Computed values

Within r2SCAN+U, HfV<sub>2</sub>O<sub>6</sub> (space group Pbcn) is found to have a magnetic moment of 0.22 μB/atom.